Within r2SCAN+rVV10, a shorted capacitor of polar (Pca21) Hf0.5Zr0.5O2 (001) between Si-ended WSi2(001) electrodes (8 cation planes thick, ordered alloy, tetragonal WSi2 strained to fit the film, abrupt single-domain model, polarization counted from cubic fluorite, polarized from bottom to top, with one O moved from the film's outermost layer into the electrode at the bottom interface, one per 53 Å², neutral cell) (remark: not checked against measurements) is found to have a Bader electron transfer from the defect to the bottom electrode atoms of -0.36, a ΔNe (Bader, defect to top electrode's own atoms) of 0.05, a Bader charge of the moved O of -1.59 e and a depth of the moved O past the electrode's first metal plane of 2.17 Å.

an MFM capacitor at V = 0 (film: Pca21 Hf₀.₅Zr₀.₅O₂ (001), both electrodes: W (110)) (8 cation planes thick, ordered alloy, bcc W strained to fit the film, abrupt single-domain model, polarization counted from cubic fluorite, polarized from bottom to top, with one O moved from the film's outermost layer into the electrode at the bottom interface, one per 79 Å², neutral cell) was studied in r2SCAN+rVV10 (remark: not checked against measurements; the moved atom left the layer that it was put in), where its Bader electron transfer from the defect to the bottom electrode atoms equals -0.01, its ΔNe (Bader, defect to top electrode's own atoms) equals -0.06, its Bader charge of the moved O equals -1.13 e and its depth of the moved O past the electrode's first metal plane equals 0.27 Å.

a shorted capacitor of polar (Pca21) Hf0.5Zr0.5O2 (001) between RuAl(110) electrodes (8 cation planes thick, ordered alloy, CsCl-type RuAl strained to fit the film, abrupt single-domain model, polarization counted from cubic fluorite, polarized from bottom to top, with one O moved from the film's outermost layer into the electrode at the top interface, one per 79 Å², neutral cell) was studied in r2SCAN+rVV10 (remark: not checked against measurements), where its Bader electron transfer from the defect to the bottom electrode atoms equals 0.12, its ΔNe (Bader, defect to top electrode's own atoms) equals -0.49, its Bader charge of the moved O equals -1.42 e and its depth of the moved O past the electrode's first metal plane equals 0.95 Å.

Within r2SCAN+rVV10, a RhAl(110)/FE-Hf₀.₅Zr₀.₅O₂(001) (Pca2_1)/RhAl(110) junction at zero bias (short circuit) (8 cation planes thick, ordered alloy, CsCl-type RhAl strained to fit the film, abrupt single-domain model, polarization counted from cubic fluorite, polarized from bottom to top, with one O moved from the film's outermost layer into the electrode at the top interface, one per 79 Å², neutral cell) (remark: not checked against measurements; an electrode reconstructed; the defect is spread over several sites) is found to have a Bader electron transfer from the defect to the bottom electrode atoms of -0.09, a ΔNe (Bader, defect to top electrode's own atoms) of -0.61, a Bader charge of the moved O of -1.48 e and a depth of the moved O past the electrode's first metal plane of 1.17 Å.

a shorted capacitor of polar (Pca21) Hf0.5Zr0.5O2 (001) between Ta-ended TaN(111) electrodes (8 cation planes thick, ordered alloy, rock-salt TaN strained to fit the film, abrupt single-domain model, polarization counted from cubic fluorite, polarized from bottom to top, with one O moved from the film's outermost layer into the electrode at the bottom interface, one per 79 Å², neutral cell) was studied in r2SCAN+rVV10 (remark: not checked against measurements; an electrode reconstructed; the defect is spread over several sites), where its Bader electron transfer from the defect to the bottom electrode atoms equals 0.13, its ΔNe (Bader, defect to top electrode's own atoms) equals 0.05, its Bader charge of the moved O equals -1.35 e and its depth of the moved O past the electrode's first metal plane equals 1.45 Å.